Computed values

[HSE06 ΔSCF] a-HfO₂/a-SiO₂ stack, Hf atom (bonded to 4 O at 1.95 to 2.09 Å and 2 F at 2.11 to 2.24 Å; bonded to the added F; 0.6 Å into the amorphous HfO2 from the interface) at an O vacancy with added 2 F (charge 0; 0.8 Å into the amorphous HfO2 from the interface) in a stack (remark: atoms' shifts narrowly missed their lab check; one small model of the interface; includes a wider rearrangement of the stack; the frozen core made Hf's shifts 21% too large in test molecules): change in the same atom's Hf 4f binding energy on introducing the defect = 0.65 eV
[PBEsol on r2SCAN geometries] Ni-site V in amorphous Ni₅₀Ta₅₀, arithmetic mean over sites (remark: not checked against measurements; a learned potential made the glass; only 2 sites gave a value; sites were chosen for an easy hop of the host's atom): binding energy to a neighboring Ni vacancy (positive = attractive) = 0.06 eV
[rev-vdW-DF2] SnSSe(Se-Sn-S)/HfSe₂ in AbC BcA stacking, SnSSe on top and its atoms listed from the bottom, stacking listed bottom to top, anions in uppercase, layers strained to a common in-plane lattice constant (remark: not checked against measurements): electrostatic potential jump from the vacuum below to the vacuum above = -433.9 mV, ω_shear (rigid layers) = 11.8 cm⁻¹, interlayer breathing mode of rigid layers = 28.3 cm⁻¹
[LAK on r2SCAN geometries] a-In–Ga–Zn–O with cation ratio In:Ga:Zn = 3:2:1, O atom (bonded to 2 In and 1 Zn; to 2 In, 1 Ga and 1 Zn without the defect; 3.51 Å from the defect) at interstitial H (charge +1; as a hydroxyl; nearest metals Ga at 2.5 Å, In at 2.6 Å, In at 2.7 Å, In at 2.8 Å and In at 2.8 Å) (remark: such values missed their lab check; a learned potential made the glass): ¹⁷O quadrupole coupling constant (C_Q) = 3.83 MHz
[r²SCAN] amorphous In-Ga-Zn oxide (In:Ga:Zn = 1:2:1), O atom (bonded to 2 In and 1 Ga; 2.91 Å from the defect) at an O vacancy (charge 0; the missing O was bonded to 1 In and 2 Ga; nearest metals Ga at 1.4 Å, Ga at 1.5 Å, In at 3.3 Å, In at 3.4 Å and Ga at 3.5 Å) (remark: not checked against measurements; a learned potential made the glass; includes a lasting rearrangement of the glass; with the core hole its sign may differ): initial-state ΔBE(O 1s) vs. the O mean in the defect-free film = -0.06 eV, initial-state ΔBE(O 1s) vs. the same atom without the defect = 0.17 eV
[harmonic transition-state theory on RPBE//rev-vdW-DF2] reaction Ru(C2H5)Cp(CO)2* → Ru(C2H5)(CO)2* + (Cp)* on Ru(0001) precovered with 3.1 C2H5 per nm², 1.59 nm² surface supercell (remark: the barrier may be too high, as the path starts above the reactants' lowest state; the path may rise further; only an estimate, as no saddle converged; may be too fast, as any rise to the separated fragments isn't counted; the reactant is unbound in this method, so this means little): decadic logarithm of the forward rate coefficient in s⁻¹ at 200 °C = 3.9, decadic logarithm of the forward rate coefficient in s⁻¹ at 300 °C = 5.6, decadic logarithm of the forward rate coefficient in s⁻¹ at 400 °C = 6.8
[r²SCAN] CoSi (P213), free-standing 0.62 nm thick (110) film, 12 atomic layers, both faces Si-terminated and cut 0.58 Å above the next Co/Si layer, with 3.7 H atoms/nm² adsorbed in an ordered layer on the top face (remark: magnetic here, unlike the bulk, perhaps spuriously): H height above the topmost atom of the film = 0.13 angstrom, shortest H–Co adsorbate–substrate distance = 1.63 angstrom
[rev-vdW-DF2 with HSE06 band edges] ordered Ga₀.₈₇₅Al₀.₁₂₅As (F4̄3m, #216), Gd atom occupying a Ga lattice site, ordered alloy, 24g site with 4-fold As coordination, mean distance 2.46 Å, atoms exchanged with the pure elemental phases (remark: the guest's 4f shell is frozen; not checked against measurements): formation energy ΔEf with the Fermi level at the center of the bandgap = 0.08 eV, equilibrium charge state for a mid-gap Fermi level = 0.00 e
[r2SCAN molecular dynamics] amorphous HfO₂ with 6.7 OH per nm², then with OH replaced by F at 5.0 per nm², recoil ejection of HfF from the surface, outward-normal kick to HfF (3× Hf-O, 2× Hf-F surface bonds, Hf at −1.91 Å relative to the highest atom), 1.19 nm² cell area, 0 K, one trajectory, 17.33 eV recoil, fragment comprising the kicked atoms and ligands that remained bound to them, less any that dissociated (remark: a learned potential made the glass): surface-normal kinetic energy of the escaping fragment at 170.8 fs = 1.74 eV, surface-normal kinetic energy of the escaping fragment at 218.8 fs = 1.20 eV
[r2SCAN on HSE06 geometries] AlN, Ca atom occupying an Al lattice site adjacent to a Ca atom occupying an Al lattice site, charge -1, spin 1/2, about Cs symmetry, nucleus: Ca with 4 N at 2.18 to 2.24 Å, part of the defect, 2.21 Å from the atom with the most spin: calcium-43 NQCC = -3.13 MHz, ∫(ρ↑ − ρ↓) dV over the atom's Voronoi cell = 0.036 electrons
[HSE06 ΔSCF on r2SCAN+rVV10 geometries] (101)-oriented α-cristobalite SiO₂ with a single-silanol surface concentration of 4.9 × 10¹⁴ cm⁻², F atom (in F4H3N2W; bonded to W; accepting an H bond from O; one of 3 alike) of the adsorbed product of the step O-WF5* + N2H4 → O-WF4(NHNH2)* + HF (earlier: WF6 binds at O-H and loses F as HF), coverage = 0.61/nm2 (remark: not checked against measurements; the product may have lower forms): F 1s binding energy shift relative to F bonded to W in gas-phase WF₆ = -2.55 eV
[B3LYP-D4/C-PCM] the second transition state in the aqueous cleavage of the Si-O bond of Si(OSiH3)(OH)2-OH (a cluster model of SiO2) by HF with HCl, 3 further explicit waters, etchant at 1 mol/L, its parts already together, associative path; at this point: Si-O breaks: Si–O(leaving group) distance = 2.230 angstrom, imaginary frequency magnitude = 124 cm⁻¹
[rev-vdW-DF2] the reaction TaH2(NH3)Cp2* → TaH2(NH2)Cp2* + H* on N-terminated ε-TaN(10-11) (remark: the saddle is mainly another motion than the bond's breaking): stretched N-H bond length in the TS geometry (bond breaking) = 2.62 angstrom, transition-state imaginary-mode wavenumber with immobile slab atoms, sign dropped = 851 cm⁻¹, net atomic Bader charges summed over the adsorbate in the transition state = -0.66 e, zero-point vibrational energy correction to the forward reaction barrier = -0.22 eV
[HSE06//r2SCAN+rVV10] initially bare m-WO₃(001) after adsorption of 5.5 HF/nm², surface unit cell of 1.08 nm²: vacuum-level shift ΔE_vac from the unmodified surface, with the slab-interior potential as reference = 0.05 eV
[r2SCAN+rVV10] shorted metal-ferroelectric-metal structure of Pca2_1 Hf₀.₅Zr₀.₅O₂(001) with Ti-terminated TiN(111) as top and bottom electrodes, 8 cation planes thick, ordered alloy, rock-salt TiN strained to fit the film, single domain, polarization counted from cubic fluorite, with Al in place of all the outermost cations and 1/2 O removed for each outermost cation at its top interface, at the top electrode (remark: this method missed its lab check; an interface reacted; includes any change in the interface's bonding): electron barrier with polarization pointing away from the electrode minus that with it pointing toward the electrode = 0.96 eV, effective screening length of the metal–ferroelectric interface = 0.095 angstrom
[r²SCAN] NTi (Fm3̄m, #225), Sn atom occupying a N lattice site: partial charge on tin from Bader analysis = -0.78 e, local magnetic moment on Sn = 0 μ_B, relaxation volume = 20.9 Å^3, d_min(Sn-Ti) = 2.40 angstrom, d_min(Sn-N) = 3.03 angstrom
[optB88-vdW on rev-vdW-DF2 geometries] clean (1̄11) surface of monoclinic ZrO₂, ordered monolayer of the alcohol C4H10O (R-OH → RO* + H*, R = butyl, H* on a surface anion), coverage 2.25 molecules nm⁻², 1 per surface cell (remark: this kind of calculation missed its lab check; such changes were mostly too negative): change in work function after coating, taken as the vacuum-level step with band bending neglected = -0.80 eV
[binary-encounter-Bethe (BEB) theory on G0W0 levels//ωB97X-D3(BJ)] gaseous SeS, name: selenium monosulfide (remark: not checked against measurements): electron-impact ionisation rate coefficient for Maxwellian electrons at kT = 2 eV = 3.8e-16 m³/s, electron-impact ionisation rate coefficient for Maxwellian electrons at kT = 3 eV = 2.7e-15 m³/s, electron-impact ionisation rate coefficient for Maxwellian electrons at kT = 5 eV = 1.6e-14 m³/s, electron-impact ionisation rate coefficient for Maxwellian electrons at kT = 10 eV = 7e-14 m³/s
[r²SCAN] S on Si's site with added H near the interface of pseudomorphic Si0.75Ge0.25 on Si(001), distance from interface 1 into the Si: 3.4 Å (remark: one site in one model; the same calculation in HSE06 missed its lab check): (+1/0) charge transition level above the VBM of Si₀.₇₅Ge₀.₂₅ = 0.46 eV
[r2SCAN+rVV10//rev-vdW-DF2] Si₂H₆* → 2 SiH₃* on Si-terminated tetragonal MoSi₂(112) with 5.6 I/nm² preadsorbed, 1.24 nm² surface supercell (remark: the same calculation in rev-vdW-DF2 missed its lab check on clean surfaces' barriers; the barrier may be far too high, as the path may not begin at the reactant's lowest pose; the surface itself rearranges; the layer rearranges into a higher form than its reference, and a lower one may exist; the search may have missed a lower arrangement of the layer): transition-state energy referenced to the vapor-phase reactant = 1.45 eV, ΔETS relative to the clean surface (gas-phase reference for both) = 1.30 eV
[r²SCAN] Σ3 (111)/[11̄0] STGB in RhAl crystallising in the CsCl type, T = 0 K, tension along the boundary normal with fixed in-plane cell, 28-site bicrystal 4.2 Å wide at its narrowest, 12 Å boundary separation, cutoff 450 eV, ε referenced to the clean bicrystal's length: distance between the Al-Rh neighbours that the load stretches most (at the highest stress) = 3.13 Å, radius of the largest void at peak stress, measured to the nearest nucleus = 2.3 angstrom, peak sideways sliding between neighbouring atoms at σ_max = 0.0 angstrom
[r2SCAN+rVV10] a 5-atom In cluster on monolayer MoTe2, lowest heaped or upright form: d_min(In-In) in the cluster = 2.86 angstrom, closest contact with a surface Te atom = 3.04 angstrom, Q_Bader of the cluster = 0.50 e, cluster net spin magnetic moment from Hirshfeld analysis = 0.4 μ_B, adhesion energy of the cluster to the support, without cluster relaxation energy (positive = attractive) = 1.98 eV
[transition-state theory with Eckart tunneling on ωB97M-V//ωB97X-D3(BJ)] the gas-phase protolysis SiBr4 + PH3 → PH2SiBr3 + HBr (remark: this method missed its lab check on rates): log₁₀ of the rate coefficient in cm³ molecule⁻¹ s⁻¹ at 100 °C in the high-pressure limit = -35.1, log₁₀ of the rate coefficient in cm³ molecule⁻¹ s⁻¹ at 200 °C in the high-pressure limit = -30.5, log₁₀ of the rate coefficient in cm³ molecule⁻¹ s⁻¹ at 300 °C in the high-pressure limit = -27.5, log₁₀ of the rate coefficient in cm³ molecule⁻¹ s⁻¹ at 400 °C in the high-pressure limit = -25.3
[PBEsol at r2SCAN's lattice] bixbyite In₂O₃ (Ia3̄, #206), F in an interstitial position, charge -1, C3 symmetry, local vibrational mode: the highest of 2, mostly of atoms other than the defect's F, 2-fold degenerate (remark: its lab check passed, but had no case like this; may lie within the host's longitudinal optical band): harmonic wavenumber for a supercell of 80 lattice sites with single-k-point sampling = 649 cm⁻¹
[HSE06 on r2SCAN geometries] amorphous GaZnO_x (Ga/Zn = 1/2), Zn atom (bonded to 4 O; 3.53 Å from the defect) at an O vacancy holding one H (charge +1; as H on metal; the missing O was bonded to 1 Ga and 2 Zn; nearest metals Ga at 1.8 Å, Zn at 1.9 Å, Zn at 2.6 Å, Zn at 3.4 Å and Ga at 3.4 Å) (remark: such values missed their lab check; a learned potential made the glass): QCC C_Q for Zn-67 = 17.9 MHz
[r²SCAN] ruthenium solute at the Σ7 CSL symmetric tilt boundary (321)[1̄11] in fcc rhodium, solute concentration at the boundary of 1 atom/0.81 nm² (remark: not checked against measurements; the host has moments that may be an artifact): E(solute at its most stable site on either fracture surface) − E(solute on a substitutional site in bulk Rh) = -0.07 eV
[RPBE ΔSCF on r2SCAN+rVV10 geometries] pristine Cu(100), C atom (in C2H5; bonded to 2 H and C, and to 2 Cu of the surface) of the adsorbed product of the step ZnEt2 → ZnEt* + Et*, coverage = 0.99/nm2 (remark: not checked against measurements; the product may have lower forms): ΔBE (C 1s, adsorbate-free surface WF added) vs. C bonded to 3 H and C in DEZn gas = -2.46 eV
[PBE0-D3(BJ)//ωB97X-D3(BJ)] gas-phase dissociative ionization e⁻ + Mg(OH)(hfac) → Mg(hfac) + OH⁺ + 2 e⁻, hfac: hexafluoroacetylacetonato (remark: not checked against measurements): thermochemical threshold at 0 K = 17.53 eV
[RPBE//rev-vdW-DF2] Al(CH₃)₃ on Al₃Sc(111) (Al/Sc termination) precovered by N,N′-dimethylacetamidinate at 2.5 per nm², 2.03 nm² cell, Me-amd: N,N'-dimethylacetamidinate (remark: the same calculation in rev-vdW-DF2 missed its lab check on clean surfaces; the layer rearranges into a higher form than its reference, and a lower one may exist; the clean surface's cell may differ in width): shift in adsorption energy vs. the clean surface (positive if weaker) = 0.60 eV
[rev-vdW-DF2] the reaction Cu(Cp)* + H* → Cu* + CpH* on Al/Cu-terminated η2-CuAl(001) (axes b < c < a) (remark: this method missed its lab check; the saddle is only one stage's, and another may be higher; DFT didn't follow the whole path): transition-state energy relative to the separately adsorbed reactants = 1.24 eV
[HSE06] HfZrO4 (Pc), Al on Zr's site next to W on Hf's site, polar orthorhombic phase, Hf and Zr in alternate (001) planes, charge -2, spin 3/2, about C1 symmetry, nucleus: Zr with 7 O at 2.05 to 2.24 Å, 3.42 Å from the atom with the most spin: ∫(ρ↑ − ρ↓) dV over the atom's Voronoi cell = 0.008 electrons, Ns↑ − Ns↓ in the atom's PAW sphere = 0.003 electrons, atomic d spin population ρd (PAW sphere) = 0.006 electrons
[HSE06 on r2SCAN geometries] a-In–Ga–Zn–O with cation ratio In:Ga:Zn = 1:3:6, Zn atom (bonded to 5 O; 3.83 Å from the defect) at an O vacancy with one H 3.6 Å away (charge -1; as H on metal; the missing O was bonded to 4 Zn; the metals nearest to the vacant site are Zn at 1.6 Å, In at 1.6 Å, Zn at 1.9 Å, Zn at 3.3 Å and Zn at 3.5 Å) (remark: such values missed their lab check; a learned potential made the glass; metals trap two of the electrons, and in HSE06 such forms are almost never as stable as charge +1): QCC C_Q for Zn-67 = 17.3 MHz